- Hf$_2$CN$_4$ [P$\bar{3}$m1], (0001) in-plane biaxial strain of +3%: DFT-PBEsol total energy per atom referenced to zero strain 20.02 meV per atom, average in-plane stress (tensile positive) 8.604 GPa
- SO3 [P21/c], +3% biaxial strain in the (001) plane, other dimensions held: PET-OMat-S+D3(BJ) (machine-learned potential) total energy per atom referenced to zero strain 3.451 meV per atom, average in-plane stress (tensile positive) 1.188 GPa
- orthorhombic LaTaO$_4$, uniaxially strained by +3% along [100]: DFT-PBEsol total energy per atom referenced to zero strain 11.75 meV per atom, stress along the uniaxial loading direction (positive for tension) 9.354 GPa
- MgTiFe$_4$ [F$\bar{4}$3m], +1% strain along [111], no Poisson relaxation: DFT-PBEsol (remark: doubtful) total energy per atom referenced to zero strain 1.042 meV per atom, stress along the uniaxial loading direction (positive for tension) 2.943 GPa
- La$_6$Sn$_3$O$_2$ [I4/mmm], (001) in-plane biaxial strain of +2.4%: MACE-MPA-0 (machine-learned potential) total energy per atom referenced to zero strain 9.798 meV per atom, average in-plane stress (tensile positive) 2.167 GPa
- Hf2Nb2WC5 [R3m], +0.8% biaxial strain in the (0001) plane: MACE-MPA-0 (machine-learned potential) total energy per atom referenced to zero strain 2.553 meV per atom, average in-plane stress (tensile positive) 4.367 GPa
- PbGeSeO$_6$ [P312], uniaxially strained by +0.75% along [0001]: DFT (LDA) total energy per atom referenced to zero strain 0.177 meV per atom, stress along the uniaxial loading direction (positive for tension) 0.913 GPa
- TiCo$_2$Si$_6$ [P$\bar{3}$m1], (11$\bar{2}$0) in-plane biaxial strain of -2%: DFT-r2SCAN (remark: doubtful) total energy per atom referenced to zero strain 10.56 meV per atom
- BaAgN [C2/c], uniaxially strained by +1.2% along [010]: PET-MAD-S 1.6 (machine-learned potential) total energy per atom referenced to zero strain 0.552 meV per atom, stress along the uniaxial loading direction (positive for tension) 0.686 GPa
- Al$_6$C$_3$N$_2$ [R$\bar{3}$m], uniaxially strained by -0.5% along [1$\bar{1}$00]: MACE-MPA-0 (machine-learned potential) total energy per atom referenced to zero strain 0.243 meV per atom, stress along the uniaxial loading direction (positive for tension) -1.358 GPa
- TlAlPo$_2$ [I4/mcm], (001) in-plane biaxial strain of +1.5%: DFT (LDA) total energy per atom referenced to zero strain 2.346 meV per atom, average in-plane stress (tensile positive) 0.803 GPa
- 3R-CuCNS, -3% equibiaxial strain in (10$\bar{1}$0), other strain components zero: DFT-PBEsol total energy per atom referenced to zero strain 21.06 meV per atom, average in-plane stress (tensile positive) -6.658 GPa